Computed values

MS-B86bl gives a gallium-for-boron substitution (GaB) in tetragonal Mg$_2$Ir$_5$B$_2$As in P4/mbm (1/12 substitution) a DOS near E$_F$ (about ±0.4 eV) of 0.285 states/eV per atom.

r2SCAN predicts that a rhodium-for-germanium substitution (RhGe) (site 2 of 2) in orthorhombic germanium disulphide in Fdd2 (1/12 substitution) has an energy of substitution of 1.7 eV.

r²SCAN+rVV10 predicts that a sheet of trigonal La$_2$PbI$_2$ in P$\bar{3}$m1 (N = 2 layers) has a cleavage energy E$_{cl}$ of 0.2 J m-2.

PBEsol predicts that monoclinic WHfSiGe$_3$ in C2 has a calculated band gap E$_g$ of 0.0 eV.

HSE06 gives a neutral Mg vacancy (next to 4 Au, 2 Mg and 8 Zn) in Mg2AuZn3 in Fmmm (36-atom cell, from the pure elements) (remark: doubtful: it includes the strain energy of another functional's geometry) an E$_f$ of 1.4 eV.

r²SCAN+SOC predicts that MgPb2Sn2S5 in R3m (remark: doubtful: it includes the strain energy of another functional's geometry) has a formation energy per atom of -0.7 eV atom⁻¹.

BEEF-vdW gives a (11$\bar{2}$0)-oriented surface of rhombohedral Ba$_2$RhNi in R3m (4.2 Å slab) (remark: doubtful: it includes the strain energy of another functional's geometry) a surface energy per unit area of 0.6 J m-2.

rVV10 predicts that a (1 1 0)-oriented surface of tetragonal Y$_3$PdCu$_2$ in P4/mmm (9.7 Å slab) (remark: doubtful: it includes the strain energy of another functional's geometry) has a surface energy per unit area of 1.2 J m-2.

PBEsol predicts that a neutral vacancy on the sulfur sublattice (VS) (site 3 of 3) in trigonal Cd$_5$HgS$_3$Se$_3$ in P3m1 (vs. pure elements, 36 atoms/cell) has an E$_f$ of 2.7 eV.

r2SCAN gives the (10-10) surface of NaICl2 in P63/mmc (11.4 Å film) an ionization potential (IP) of 6.2 eV.

r²SCAN+rVV10 predicts that tetragonal MnNi$_4$Si$_6$ in I$\bar{4}$2m has a net spin moment of 0.4 μ_B/atom.

PBEsol predicts that a (0 1 0)-oriented surface of monoclinic CoPt$_2$Ni$_3$ in Cm (5.3 Å slab) (remark: doubtful: the cells may differ in a second way, such as a distortion that only some of them made, so their differences needn't come from the stated change) has a surface energy per unit area of 2.4 J m-2.